NaSrBi (P-62m), (10-10) surface, 21.6 Å film by DFT (PBEsol) => CBM depth below vacuum 2.75 eV
zirconium titanium sulfide Zr3TiS8, ultrathin sheet by r²SCAN+D3(BJ)-ATM => CBM depth below vacuum 5.60 eV
gallium telluride Ga2Te5 (Cmc2_1), ultrathin sheet, 1 ML by DFT-LDA => CBM depth below vacuum 4.03 eV
Ca2MnBiO6 (C2/m), (010) surface, 5.6 Å film by HSE06 hybrid DFT (remark: not the ground state) => CBM depth below vacuum 4.37 eV
Ga2AlN2P (Imm2), (100) facet, 6.8 Å thick layer by r2SCAN meta-GGA => CBM depth below vacuum 3.51 eV
Cs2In2As2S, (110) slab, ~12 Å thick, indexed on the ordered crystal's axes by DFT-LDA => CBM depth below vacuum 2.31 eV
RbBS2, (11-20) slab, ca. 8 Å thick, outermost rubidium exchanged for potassium by r2SCAN meta-GGA => CBM depth below vacuum 1.19 eV
magnesium cadmium zinc sulfide MgCd3Zn2S6, (10-10) slab, ~12 Å slab cut parallel to {11-20} of the hexagonal parent structure, with Te occupying the outermost S sites by HSE06 hybrid DFT => CBM depth below vacuum 3.39 eV
Ba2GeO2Te2 (P21/m), (010) surface, 12.8 Å film by HSE06 hybrid DFT => CBM depth below vacuum 3.34 eV
NaBC (P63/mmc), (11-20) surface, 8.4 Å film by DFT-LDA => CBM depth below vacuum 2.16 eV
RbMoPO5Cl (P4/nmm), (100) facet, 6.5 Å thick layer by HSE06 hybrid DFT => CBM depth below vacuum 3.02 eV
Tl2PtCl5Br (I4mm), (100) facet, 6.9 Å thick layer by DFT (PBEsol) => CBM depth below vacuum 5.19 eV